formula & case & theory & remark & result \\
\hline
an adatom of Hf on free-standing monolayer InSe & - & DFT-HSE06 & such values missed their lab check & (+/2+) charge transition level above the VBM 0.53 eV; (+/2+) charge transition level below the CBM 1.74 eV; vacuum-referenced (+2/+1) charge transition level -5.91 eV \\
w-GaN:Sc with Sc at 25% of cation sites, located in every other (0001) cation plane & Ga$_{36}$Sc$_{12}$N$_{48}$ supercell, zero stress & DFT-PBEsol & not checked against measurements & electromechanical coupling factor kt² 4.1 % \\